Calculated properties

| Compound | Case | Functional | Remark | Result |
|---|---|---|---|---|
| amorphous SiO2 with a surface OH density of 4.1 nm⁻² | band of the O-H stretch of weakly hydrogen-bonded OH bonded to Si (one mode per cell) at the reacting site after the step O-H* + SiMe3Cl → O-SiMe2Cl* + CH4, supercell cross-section 1.5 nm² | r2SCAN+rVV10 | such values missed their lab check in r2SCAN+rVV10; one small patch, and a learned potential made the glass; the product may have lower forms | harmonic vibrational wavenumber ν̃ 3583 1/cm; harmonic freq. (deuterated, H → D) 2611 1/cm |
| melt-quenched amorphous InGaZnO4 (quench rate 3 K/ps) | O atom (bonded to 3 In and 1 Ga; 2.52 Å from the defect) at an O vacancy holding one H (charge -1; as H on metal; the missing O was bonded to 2 In and 1 Ga; nearest metals Ga at 1.7 Å, In at 1.8 Å, In at 2.2 Å, Ga at 3.3 Å and Zn at 3.5 Å) | HSE06 on r2SCAN geometries | such values missed their lab check; a learned potential made the glass; it may ionize in a larger cell; metals trap two of the electrons, and in HSE06 such forms are almost never as stable as charge +1 | ¹⁷O C_Q 4.15 MHz |
| amorphous HfO2 with 6.7 OH per nm² | reaction O-H* + Hf(OtBu)4 → O-Hf(OtBu)3* + tBuOH (Hf(OtBu)4 = tetrakis(tert-butoxo)hafnium) at a full inhibitor layer of trimethoxy(propyl)silane (bound by Si(nPr)(OMe)3 + H* → SiC5H13O2* + CH4O; 2.5 per nm²), less one molecule per cell,, 1.19 nm² cell, gas at 10 Pa | transition-state theory on rev-vdW-DF2//r2SCAN+rVV10 | not checked against measurements; crowded by its periodic images; from a constrained structure, not a true saddle; one patch of a glass that a learned potential made; the top may be a constrained point on the way into the layer; with estimated vibrations | activation energy of the reaction from the adsorbed state, from the local Arrhenius slope at 250 °C 1.24 eV; log10 of the surface reaction rate constant relative to the adsorbed state, k in s⁻¹, T = 250 °C -3.2 |
| reaction Ru(cymene)* + O* → Ru* + cyclo[C(CH(CH3)2)CH(O)CHC(CH3)CHCH]* on Ru(0001) | cymene: p-cymene | rev-vdW-DF2 | the saddle is only one stage's, and another may be higher; DFT didn't follow the whole path | Ru–C distance in the transition state, breaking bond 2.72 Å; d(C–O) at the transition state for the incipient bond 1.46 Å; imaginary frequency of the transition state (magnitude, rigid slab) 74 1/cm; transition-state net Bader charge of the adsorbate -0.82 e; ZPE difference between transition state and initial state -0.09 eV |
| Si(100)-(2×1), with one OH and one H on each dimer, and every OH on the same side of the row | surface Si atom (bonded to H and 2 Si, and to C of the adsorbate; 1.4 Å below the adsorbate-free surface's top heavy atom) beside reacted MeCHO (inserted into a surface Si-Si bond), coverage 0.85 per nm² | HSE06 ΔSCF on r2SCAN+rVV10 geometries | other products may be lower | Si 2p3/2 BE (vs. E_vac of the adsorbate-free surface, one-point calibration to experiment) 104.04 eV; binding energy offset of the silicon 2p3/2 photoemission peak from the substrate's own peak 0.36 eV |
| O/TiN(111) (1 ML in bulk-continuation N sites, 1/3 of the O present as OH) | C atom (in C6H18HfN3; bonded to 3 H and N; one of 6 alike) of the adsorbed product of the step O-H* + Hf(NMe2)4 → O-Hf(NMe2)3* + HNMe2, adsorbed at a surface density of 1.08 × 10¹⁴ per cm² | RPBE ΔSCF on r2SCAN+rVV10 geometries | not checked against measurements; an idealized termination; the product may have lower forms; the hole is probably overscreened in this small cell | ΔBE(C 1s) vs. C bonded to 3 H and N in Hf(NMe2)4(g) after adding Φ of the adsorbate-free surface -1.30 eV |
| overall reaction NbF5(g) + (13/4) SiH2Cl2(g) = NbSi2(s) + (5/4) SiF4(g) + (13/2) HCl(g) | - | rev-vdW-DF2 | this method missed its lab check, putting depositions too far uphill | reaction energy from total electronic energies 1.40 eV; Gibbs free energy of reaction at 200 °C and 1 bar partial pressure of each gas -0.45 eV; Gibbs free energy of reaction at 300 °C and 1 bar partial pressure of each gas -0.82 eV; Gibbs free energy of reaction at 400 °C and 1 bar partial pressure of each gas -1.18 eV |
| interstitially dissolved O at the 61.9° Σ17 asymmetric boundary between (1 -5 5) and (-7 -1 1) grain faces in bcc Mo | number 19 of 60 candidate sites, most stable first, ranked by a machine-learned force field, solute areal density 0.71 nm⁻² | r²SCAN | not checked against measurements | segregation energy E_seg, referenced to the lowest-energy site in bulk Mo (negative means segregation is favorable) -1.65 eV |
| clean amorphous Al2O3 surface | Al atom (in C2H6Al; bonded to 2 C, and to 2 O of the surface) of reacted AlMe3 (split into C2H6Al (on Al and O) and CH3 (on Al)), adsorbed at a surface density of 0.90 × 10¹⁴ per cm² | PBEsol ΔSCF on r2SCAN+rVV10 geometries | its lab check passed, but had no case like this; one small patch, and a learned potential made the glass; its calibration, in a metal, may not carry over; other products may be lower | Al 2p3/2 BE (vs. E_vac of the adsorbate-free surface, one-point calibration to experiment) 79.87 eV |
| m-HfO2(010) between two Mo(110) contacts (5.6 extra O/nm²) | Hf atom (bonded to 6 O at 2.02 to 2.19 Å and 1 Mo at 3.65 Å; 2.0 Å from the defect's centre; 3.1 Å into the monoclinic HfO2(010) from the electrode's outer plane) at an O vacancy (1.9 Å into the monoclinic HfO2(010) from the electrode's outer plane) in a stack | LAK ΔSCF on r2SCAN geometries | atoms' shifts narrowly missed their lab check; one small model of the interface; the shift's zero is unsure by a few tenths of an eV; the frozen core made Hf's shifts 21% too large in test molecules | Hf 4f CLS vs. the average BE 3–5.5 Å from the metal in defect-free m-HfO2(010) -0.62 eV |